Computed values

| formula | space group | method | density of states within about 0.4 eV of the Fermi energy [states/eV per atom] |
|---|---|---|---|
| HfPt2 | Fmmm | LAK | 0.508 |